* Cr1 Pt5(010) (space group Cmmm, No. 65): DFT (r2SCAN) vacuum work function 5.4 eV
* Ti4SiN2 (space group Cmcm), (130) surface: DFT (r2SCAN) vacuum work function 3.8 eV
* Ba2 La1 O3(010) (space group Immm, No. 71): DFT (r2SCAN) vacuum work function 2.5 eV
* Al1 La1(100) (space group Cmcm, No. 63): r²SCAN+rVV10 vacuum work function 2.4 eV
* S5 Sc6(131) (space group C2/m, No. 12): DFT (r2SCAN) vacuum work function 2.8 eV
* Ta2Ni3Ga (space group P63/mmc), (0001) surface: DFT (r2SCAN) vacuum work function 4.3 eV
* Ag1 Ga2 Li2(0001) (space group R-3m, No. 166): DFT (r2SCAN) vacuum work function 2.6 eV
* Fe3 Ga4(001) (space group C2/m, No. 12): DFT (r2SCAN) vacuum work function 4.5 eV
* NiAs-type titanium monoantimonide(20-23): r²SCAN+rVV10 vacuum work function 4.3 eV
* Ti2TaSn (space group Cmcm), (110) surface: DFT (r2SCAN) vacuum work function 4.1 eV
* Ga4 Ni3 Rh1(110) (space group P4/mmm, No. 123), no spin: DFT (r2SCAN) vacuum work function 4.8 eV
* Y2Cu2Se (space group R-3m), (0001) surface: r²SCAN+D4 vacuum work function 4.3 eV
* Fe4 Ni5 Zn1(015) (space group Pmmm, No. 47): DFT (r2SCAN) vacuum work function 4.9 eV
* Ba3 Bi4 K1 O12(010) (space group Pmm2, No. 25): DFT (r2SCAN) vacuum work function 4.2 eV
* TiV2Cr (space group Immm), (101) surface: DFT (r2SCAN) vacuum work function 4.0 eV
* CaMg4Ir (space group Pmma), (100) surface: DFT (r2SCAN) vacuum work function 3.2 eV
* Au1 Y1(111) (space group Cmcm, No. 63): DFT (r2SCAN) vacuum work function 3.4 eV
* ordered Sc₁.₅Al₀.₅N(10-10) (space group P6₃/mmc, No. 194): DFT (PBEsol) vacuum work function 3.1 eV
* Co1 Os3(110) (space group Pm-3m, No. 221), no spin: DFT (r2SCAN) vacuum work function 4.9 eV
* Al1 Cu2 La2(011) (space group Immm, No. 71): DFT (r2SCAN) vacuum work function 2.5 eV
* Cu1 Ge4 Hf2(021) (space group Cmcm, No. 63): DFT (r2SCAN) vacuum work function 4.6 eV
* Al1 Ni2 Ta1(331) (space group Fm-3m, No. 225), no spin: DFT (r2SCAN) vacuum work function 4.6 eV
* Ni7 Sn8(10-1) (space group P2/m, No. 10), no spin: DFT (r2SCAN) vacuum work function 4.3 eV
* Ta2Nb3Mo2 (space group R-3m), (10-10) surface: DFT (r2SCAN) vacuum work function 3.8 eV
* Co5 Mo1 Ti6(123) (space group Immm, No. 71): DFT (r2SCAN) vacuum work function 4.3 eV
* Co3 Mn2 Th1(11-21) (space group P6/mmm, No. 191): DFT (r2SCAN) vacuum work function 3.8 eV
* Au2 In1 Mg7(100) (space group I4/mmm, No. 139): r²SCAN+rVV10 vacuum work function 3.9 eV
* In4Te (space group I4/m), (110) surface: r²SCAN+rVV10 vacuum work function 4.0 eV
* Nb6 Si5(251) (space group Ibam, No. 72): DFT (r2SCAN) vacuum work function 4.2 eV
* Sc1 Se5(021) (space group Cmcm, No. 63): r²SCAN+D4 vacuum work function 5.1 eV
* Al1 B2 Sc2(11-20) (space group P-6m2, No. 187): DFT (r2SCAN) vacuum work function 3.0 eV
* Be2 Tl1 Zr2(211) (space group P4/mbm, No. 127): DFT (r2SCAN) vacuum work function 4.1 eV